DFT results

1. Sn2Ta2TiZrTe12 [P1, No. 1]: rev-vdW-DF2 (remark: doubtful: it includes the strain energy of another functional's geometry) enthalpy of mixing ΔH_mix from the Cm end members ZrTaSnTe6 and TiTaSnTe6 2.107 meV/atom